When KNbOBr₂Cl₂ (#5) is calculated with r2SCAN+rVV10, the energy per unit area required to peel a layer from the bulk is 12.2 meV Å⁻², the E_exf is 51 meV/atom, the E_exf (lower-energy stacking) is 12.8 meV Å⁻², the single-layer ionisation potential is 7.66 eV and the monolayer electron affinity χ is 5.36 eV.
We ran r2SCAN+rVV10 on NbS2 (P-6m2) and found that its energy per unit area required to peel a layer from the bulk is 14.0 meV Å⁻², its E_exf is 45 meV/atom, its E_exf (lower-energy stacking) is 22.3 meV Å⁻² and its single-layer ionisation potential is 6.33 eV.
We ran r2SCAN+rVV10 on BaVP (P4/nmm) and found that its energy per unit area required to peel a layer from the bulk is 54.6 meV Å⁻², its E_exf is 137 meV/atom, its single-layer electronic density of states at the Fermi energy is 0.98 per eV per atom, its work function W of the 2D sheet is 3.11 eV and its monolayer thickness between outermost atomic centers is 6.17 angstrom.
We ran r2SCAN+rVV10 on Sb₂AsP (#8) and found that its energy per unit area required to peel a layer from the bulk is 29.4 meV Å⁻², its E_exf is 133 meV/atom and its vacuum level difference between the two sides of the monolayer is 0.11 eV.
When SiAs (#166) is calculated with r2SCAN+rVV10, the energy per unit area required to peel a layer from the bulk is 17.3 meV Å⁻², the E_exf is 51 meV/atom, the single-layer ionisation potential is 5.88 eV and the monolayer electron affinity χ is 3.72 eV.
When MnSnS₄ (#10) is calculated with r2SCAN+rVV10, the energy per unit area required to peel a layer from the bulk is 17.0 meV Å⁻², the E_exf is 61 meV/atom and the E_exf (lower-energy stacking) is 18.6 meV Å⁻².
We ran r2SCAN+rVV10 on La₂CoC (#71) and found that its energy per unit area required to peel a layer from the bulk is 74.3 meV Å⁻², its E_exf is 253 meV/atom, its single-layer electronic density of states at the Fermi energy is 0.64 per eV per atom, its work function W of the 2D sheet is 3.09 eV and its single-layer total magnetization is 1.35 μB per formula unit.
When Zn(H₂PO₄)₂·2H₂O (#14) is calculated with r2SCAN+rVV10, the energy per unit area required to peel a layer from the bulk is 31.9 meV Å⁻², the E_exf is 65 meV/atom, the exfoliation energy E_exf with the layer frozen at its bulk geometry is 64.5 meV Å⁻², the single-layer ionisation potential is 6.97 eV and the monolayer electron affinity χ is 1.28 eV.
When VOTe (#59) is calculated with r2SCAN+rVV10, the energy per unit area required to peel a layer from the bulk is 23.2 meV Å⁻², the E_exf is 44 meV/atom, the single-layer electronic density of states at the Fermi energy is 0.35 per eV per atom, the work function W of the 2D sheet is 4.86 eV and the single-layer total magnetization is 1.57 μB per formula unit.
When Y₂Ti₂O₅Te₂ (#139) is calculated with r2SCAN+rVV10, the energy per unit area required to peel a layer from the bulk is 22.5 meV Å⁻², the E_exf is 30 meV/atom, the single-layer electronic density of states at the Fermi energy is 0.25 per eV per atom, the monolayer band overlap is 0.11 eV and the work function W of the 2D sheet is 5.69 eV.
We ran r2SCAN+U+rVV10 on MoOF₂ (#71) and found that its energy per unit area required to peel a layer from the bulk is 21.4 meV Å⁻², its E_exf is 66 meV/atom, its single-layer electronic density of states at the Fermi energy is 0.10 per eV per atom and its work function W of the 2D sheet is 5.70 eV.
When YO (P-3m1) is calculated with r2SCAN+rVV10, the energy per unit area required to peel a layer from the bulk is 125.8 meV Å⁻², the E_exf is 377 meV/atom, the work function W of the 2D sheet is 3.77 eV, the single-layer total magnetization is 0.99 μB per formula unit and the monolayer thickness between outermost atomic centers is 2.82 angstrom.